| compound | symmetry | method | result |
|---|---|---|---|
| Bi₂MnO₈Rh | No. 65 | r²SCAN | electrons per atom (filled shells, Bi 6s) 1.2; band centre from the Fermi level (filled shells, Bi 6s) -9.81 eV; electrons per atom (filled shells, Bi 6p) 1.1; band centre from the Fermi level (filled shells, Bi 6p) -5.70 eV; electrons per atom (filled shells, Mn 3d) 4.8; band centre from the Fermi level (filled shells, Mn 3d) -4.09 eV |
| MgNiRhSb | No. 216 | r²SCAN | electrons per atom (filled shells, Ni 3d) 9.1; band centre from the Fermi level (filled shells, Ni 3d) -1.85 eV; electrons per atom (filled shells, Rh 4d) 8.8; band centre from the Fermi level (filled shells, Rh 4d) -2.76 eV; electrons per atom (filled shells, Sb 5s) 1.6; band centre from the Fermi level (filled shells, Sb 5s) -11.05 eV |
| Br₆MnNa₂Rb | No. 1 | r2SCAN+U+rVV10 | electrons per atom (filled shells, Rb 4p) 6.0; band centre from the valence band top (filled shells, Rb 4p) -9.40 eV; electrons per atom (filled shells, Mn 3d) 5.2; band centre from the valence band top (filled shells, Mn 3d) -3.82 eV; electrons per atom (filled shells, Br 4p) 5.6; band centre from the valence band top (filled shells, Br 4p) -1.52 eV |
| O₇Rb₆Ti₂ | No. 14 | r²SCAN | electrons per atom (filled shells, Rb 4p) 6.0; band centre from the valence band top (filled shells, Rb 4p) -9.74 eV; electrons per atom (filled shells, Ti 3d) 2.2; band centre from the valence band top (filled shells, Ti 3d) -1.80 eV; electrons per atom (filled shells, O 2p) 5.1; band centre from the valence band top (filled shells, O 2p) -1.15 eV |
| EuFeOSe | No. 129 | r²SCAN | electrons per atom (filled shells, Eu 5d) 1.2; band centre from the Fermi level (filled shells, Eu 5d) -3.71 eV; electrons per atom (filled shells, Eu 4f) 6.4; band centre from the Fermi level (filled shells, Eu 4f) -0.87 eV; electrons per atom (filled shells, Fe 3d) 6.6; band centre from the Fermi level (filled shells, Fe 3d) -2.91 eV |
| HIO₆Ra₂ | No. 8 | r²SCAN | electrons per atom (filled shells, H 1s) 0.3; band centre from the valence band top (filled shells, H 1s) -6.31 eV; electrons per atom (filled shells, I 5p) 1.5; band centre from the valence band top (filled shells, I 5p) -5.45 eV; electrons per atom (filled shells, O 2p) 5.1; band centre from the valence band top (filled shells, O 2p) -1.95 eV |
| Co₆GeY₁₂ | No. 204 | r²SCAN | electrons per atom (filled shells, Ge 4p) 3.3; band centre from the Fermi level (filled shells, Ge 4p) -1.98 eV |
| RbCdRhF6 | Imma | r²SCAN | electrons per atom (filled shells, F 2p) 5.7; band centre from the valence band top (filled shells, F 2p) -4.13 eV |
| Ge₂Sc₃Zn₄ | No. 189 | r²SCAN | electrons per atom (filled shells, Ge 4p) 3.7; band centre from the Fermi level (filled shells, Ge 4p) -3.37 eV |
| Sr(HF2)2 | Fddd | r²SCAN | electrons per atom (filled shells, H 1s) 0.3; band centre from the valence band top (filled shells, H 1s) -4.83 eV; electrons per atom (filled shells, F 2p) 5.7; band centre from the valence band top (filled shells, F 2p) -1.05 eV |
| KMnNpO₆ | No. 149 | r2SCAN+U | electrons per atom (filled shells, K 3p) 6.0; band centre from the valence band top (filled shells, K 3p) -11.02 eV; electrons per atom (filled shells, Mn 3d) 4.8; band centre from the valence band top (filled shells, Mn 3d) -3.79 eV; electrons per atom (filled shells, Np 6d) 1.7; band centre from the valence band top (filled shells, Np 6d) -3.72 eV |
| Hg5At2 | C2/m | r2SCAN+rVV10 | electrons per atom (filled shells, Hg 5d) 10; band centre from the valence band top (filled shells, Hg 5d) -6.01 eV; electrons per atom (filled shells, At 6p) 5.5; band centre from the valence band top (filled shells, At 6p) -1.88 eV |
| ZrMnGa5 | P4/mmm | r²SCAN | electrons per atom (filled shells, Ga 4p) 2.1; band centre from the Fermi level (filled shells, Ga 4p) -3.80 eV |
| In₈MgSn₂ | No. 12 | r²SCAN | electrons per atom (filled shells, In 5s) 1.3; band centre from the Fermi level (filled shells, In 5s) -4.98 eV; electrons per atom (filled shells, In 5p) 1.9; band centre from the Fermi level (filled shells, In 5p) -3.18 eV; electrons per atom (filled shells, Sn 5s) 1.5; band centre from the Fermi level (filled shells, Sn 5s) -7.00 eV |
| CuNaO₃Ti | No. 62 | r²SCAN | electrons per atom (filled shells, Cu 3d) 9.6; band centre from the valence band top (filled shells, Cu 3d) -1.68 eV; electrons per atom (filled shells, Ti 3d) 2.0; band centre from the valence band top (filled shells, Ti 3d) -4.44 eV; electrons per atom (filled shells, O 2p) 5.0; band centre from the valence band top (filled shells, O 2p) -3.86 eV |
| TlAgBeF4 | P21/m | r²SCAN | electrons per atom (filled shells, Tl 6s) 1.8; band centre from the valence band top (filled shells, Tl 6s) -2.25 eV; electrons per atom (filled shells, Tl 6p) 0.5; band centre from the valence band top (filled shells, Tl 6p) -3.42 eV; electrons per atom (filled shells, Ag 4d) 9.9; band centre from the valence band top (filled shells, Ag 4d) -0.87 eV |
| Hg2CdZnS4 | I-42m | r²SCAN | electrons per atom (filled shells, Hg 5d) 10; band centre from the valence band top (filled shells, Hg 5d) -6.29 eV; electrons per atom (filled shells, Cd 4d) 10; band centre from the valence band top (filled shells, Cd 4d) -7.94 eV; electrons per atom (filled shells, Zn 3d) 10; band centre from the valence band top (filled shells, Zn 3d) -6.24 eV |
| C13H16O4S | P21 | r2SCAN+rVV10 | electrons per atom (filled shells, C 2p) 2.9; band centre from the valence band top (filled shells, C 2p) -4.38 eV; electrons per atom (filled shells, H 1s) 0.7; band centre from the valence band top (filled shells, H 1s) -5.29 eV; electrons per atom (filled shells, O 2p) 4.6; band centre from the valence band top (filled shells, O 2p) -3.14 eV |
| B₂NbRu₅Y₂ | No. 127 | r²SCAN | electrons per atom (filled shells, Y 4d) 2.1; band centre from the Fermi level (filled shells, Y 4d) -2.42 eV; electrons per atom (filled shells, Nb 4d) 4.0; band centre from the Fermi level (filled shells, Nb 4d) -2.57 eV; electrons per atom (filled shells, Ru 4d) 7.3; band centre from the Fermi level (filled shells, Ru 4d) -2.27 eV |
| O₄RhV | No. 109 | r²SCAN | electrons per atom (filled shells, Rh 4d) 7.1; band centre from the valence band top (filled shells, Rh 4d) -3.30 eV; electrons per atom (filled shells, V 3d) 2.9; band centre from the valence band top (filled shells, V 3d) -4.60 eV; electrons per atom (filled shells, O 2p) 4.8; band centre from the valence band top (filled shells, O 2p) -4.66 eV |
| AgAl₆Ca | No. 123 | r²SCAN | electrons per atom (filled shells, Ag 4d) 9.6; band centre from the Fermi level (filled shells, Ag 4d) -6.65 eV; electrons per atom (filled shells, Al 3p) 2.4; band centre from the Fermi level (filled shells, Al 3p) -3.40 eV |
| C₃H₁₂Ga₂N₂Se₇ | No. 4 | r2SCAN+rVV10 | electrons per atom (filled shells, Ga 4p) 1.3; band centre from the valence band top (filled shells, Ga 4p) -2.98 eV; electrons per atom (filled shells, C 2p) 2.9; band centre from the valence band top (filled shells, C 2p) -6.33 eV; electrons per atom (filled shells, Se 4p) 4.3; band centre from the valence band top (filled shells, Se 4p) -2.19 eV |
| AgCrS₄Tl₂ | No. 15 | r2SCAN+rVV10 | electrons per atom (filled shells, Tl 6s) 1.9; band centre from the Fermi level (filled shells, Tl 6s) -4.54 eV; electrons per atom (filled shells, Tl 6p) 1.0; electrons per atom (filled shells, Ag 4d) 9.7; band centre from the Fermi level (filled shells, Ag 4d) -4.08 eV; electrons per atom (filled shells, Cr 3d) 4.9 |
| Ga₅Pt₂Sr₅ | No. 12 | r²SCAN | electrons per atom (filled shells, Pt 5d) 9.2; band centre from the Fermi level (filled shells, Pt 5d) -3.34 eV; electrons per atom (filled shells, Ga 4s) 1.6; band centre from the Fermi level (filled shells, Ga 4s) -6.01 eV; electrons per atom (filled shells, Ga 4p) 2.5; band centre from the Fermi level (filled shells, Ga 4p) -1.74 eV |